[MACE-MPA-0 (machine-learned potential)] tetragonal CdZn2STe2 (I-4m2), +3% uniaxial strain along [001], other dimensions held: lowest optical phonon frequency at Γ (imaginary shown as negative) = 38.16 cm-1
[optB88-vdW] trigonal AlAsGeSe (P3m1), on the lattice of AlAsSiSe: lowest optical phonon frequency at Γ (imaginary shown as negative) = 59.33 cm-1
[HSE12] tetragonal YZr2Al (P4/mmm): lowest optical phonon frequency at Γ (imaginary shown as negative) = 107.3 cm-1
[PET-MAD-S 1.6 (machine-learned potential)] Rb2Ag2SeTe (P-6m2), -3% biaxial strain in the (10-10) plane: lowest optical phonon frequency at Γ (imaginary shown as negative) = 41.99 cm-1
[SevenNet-0 (machine-learned potential)] monoclinic CaMgLuWO6 (Cm), on the lattice of CaMgScWO6: lowest optical phonon frequency at Γ (imaginary shown as negative) = 98.81 cm-1
[rVV10] monoclinic InSbS4 (P2/m), -0.5% uniaxial strain along [010]: lowest optical phonon frequency at Γ (imaginary shown as negative) = 64.22 cm-1
[HSE06] orthorhombic barium yttrium oxide (BaY2O4) (Cmcm), on the lattice of BaLa2O4: lowest optical phonon frequency at Γ (imaginary shown as negative) = -133.3 cm-1
[PET-OMat-S (machine-learned potential)] Au2SnSb (R-3m), -0.75% biaxial strain in the (11-20) plane: lowest optical phonon frequency at Γ (imaginary shown as negative) = 69.51 cm-1
[PBEsol] Pb6S2Se3Te (P2/m): lowest optical phonon frequency at Γ (imaginary shown as negative) = 32.90 cm-1, orientation-averaged phonon thermal conductivity at 300 K = 1.217 W/mK, average lattice thermal conductivity of the isotopically pure crystal at 300 K = 1.219 W/mK
[PET-OMat-S (machine-learned potential)] chalcopyrite silver gallium sulfide (I-42d), +1.5% biaxial strain in the (110) plane: lowest optical phonon frequency at Γ (imaginary shown as negative) = 35.26 cm-1
[PBEsol] hcp iridium, +3.6% biaxial strain in the (11-20) plane: lowest optical phonon frequency at Γ (imaginary shown as negative) = 103.3 cm-1
[r2SCAN] tetragonal ZrIr2Pd (P4/mmm): lowest optical phonon frequency at Γ (imaginary shown as negative) = 122.8 cm-1, ρ_ph(300 K) in the ab plane = 11.01 micro-ohm cm, phonon contribution to the c-axis resistivity at 300 K = 12.83 micro-ohm cm, e-ph coupling constant = 0.309, average distance an electron travels between collisions at 300 K = 9.708 nm
[PET-OMAD-S (machine-learned potential)] tetragonal ordered In0.5Al0.5Sn (P4/mmm) (remark: doubtful: it relaxed to a cell whose proportions differ from the given one's by over 8%): lowest optical phonon frequency at Γ (imaginary shown as negative) = 45.26 cm-1
[MACE-MPA-0 (machine-learned potential)] tetragonal ordered Mg0.5Zn0.5Hf0.25Zr1.75 (I4mm), +1% uniaxial strain along [001]: lowest optical phonon frequency at Γ (imaginary shown as negative) = 66.21 cm-1
[PET-OMat-S+D3(BJ) (machine-learned potential)] orthorhombic sulfuryl chloride (SO2Cl2) (Fdd2), at 6 GPa: lowest optical phonon frequency at Γ (imaginary shown as negative) = -62.74 cm-1
[r2SCAN] chalcopyrite-type CuPN2, +0.8% uniaxial strain along [001]: lowest optical phonon frequency at Γ (imaginary shown as negative) = 120.6 cm-1, orientation-averaged phonon thermal conductivity at 300 K = 16.38 W/mK, in-plane (⊥ c) lattice thermal conductivity at 300 K = 15.31 W/mK, κ_L along the c axis at 300 K = 18.54 W/mK, average lattice thermal conductivity of the isotopically pure crystal at 300 K = 16.45 W/mK
[PBEsol] MgZr2In (Fm-3m): lowest optical phonon frequency at Γ (imaginary shown as negative) = 142.0 cm-1
[HSE06] Cu7Co (Fm-3m) (remark: not the ground state): lowest optical phonon frequency at Γ (imaginary shown as negative) = 107.4 cm-1
[HSE06] monoclinic CuCdAlS3 (Cm), +2% biaxial strain in the (001) plane: lowest optical phonon frequency at Γ (imaginary shown as negative) = 64.23 cm-1
[PBEsol] FrRb2Ag3Bi2 (R-3m): lowest optical phonon frequency at Γ (imaginary shown as negative) = 28.70 cm-1
[PBEsol] Ca2SeF2 (I4/mmm): lowest optical phonon frequency at Γ (imaginary shown as negative) = 95.54 cm-1, orientationally averaged electronic relative permittivity ε_r,∞ = 4.418, isotropically averaged refractive index n(λ → ∞) = 2.102, linear birefringence (e-ray index minus o-ray index) = -0.283
[r2SCAN] orthorhombic Sr2ZnBi2 (Cmc21): lowest optical phonon frequency at Γ (imaginary shown as negative) = 46.57 cm-1
[PBEsol] monoclinic ordered Mg0.25Hg0.75Se0.25Te0.5S0.25 (Pm), on the lattice of MgCd3SeTe2S: lowest optical phonon frequency at Γ (imaginary shown as negative) = 14.49 cm-1
[SG4] K3F2Br (Immm), +3% uniaxial strain along [100]: lowest optical phonon frequency at Γ (imaginary shown as negative) = 43.57 cm-1, orientationally averaged electronic relative permittivity ε_r,∞ = 2.201, isotropically averaged refractive index n(λ → ∞) = 1.484